formula  case  method  remark  result
Si vacancy with 2 added H atoms near the Si2N2O/Si(001) interface  d_int = 3.5 Å (in Si, from interface #1)  HSE06 hybrid DFT  one site in one model; a nearby site is lower; a lower state of another sort isn't counted; a broken-symmetry spin state; an unsure charge correction; not checked against measurements  E_bind(2 H) referenced to free atoms, positive for binding, q = +2 for both initial and final states 8.13 eV
O vacancy with added 2 H near the interface of SiO2 on Si(001) (model 2)  z = 0.2 Å into amorphous SiO2, with z = 0 at interface 1  r2SCAN meta-GGA  one site in one model; not checked against measurements  E_bind(2 H) referenced to free atoms, positive for binding, q = +2 for both initial and final states 6.03 eV; E_bind(2 H) referenced to free atoms, positive for binding, q = +1 for both initial and final states 6.05 eV; E_bind(2 H) referenced to free atoms, positive for binding, q = 0 for both initial and final states 5.71 eV; E_bind (positive = bound) referenced to 2 H atoms in vacuum, E_F = E_V of Si 5.71 eV; binding energy vs. 2 free H atoms (bound if > 0), Fermi energy at the centre of the Si gap 5.71 eV; energy gained on binding 2 isolated hydrogen atoms, Fermi level at the CBM of Si 5.71 eV
near-interfacial V_O defect containing 2 added H atoms, a-SiO2 on a-InGaZnO4  z = 3.1 Å into amorphous InGaZnO4, with z = 0 at interface 2  HISS  one site in one model; a lower structure may be missing; the passivant doesn't stay bonded at the defect; an unsure charge correction; not checked against measurements  total energy gain from adding 2 free H atoms, with the Fermi level at the top of the valence band of amorphous InGaZnO4 11.34 eV; energy required to remove 2 H as free atoms, with E_F at the mid-gap of amorphous InGaZnO4 7.79 eV
near-interfacial V_In defect containing 2 added H atoms, a-HfO2 on a-In2O3  z = 3.0 Å into amorphous In2O3, with z = 0 at interface 1  HSE06 hybrid DFT  one site in one model; includes a wider rearrangement of the stack; not checked against measurements  total binding energy with respect to 2 isolated H atoms (positive = stable), Fermi level at the a-In2O3 conduction band edge 8.25 eV